- α-cristobalite SiO2(101) surface with 4.9 single silanol groups per nm², band of the C-H stretch of CH3 bonded to N (one mode per cell) at the reacting site after the step O-H* + HfCp(NMe2)3 → O-Hf(NMe2)3* + CpH, 1.6 nm² cell: PBEsol (remark: the product may have lower forms) average bond length for the stretching mode 1.100 Å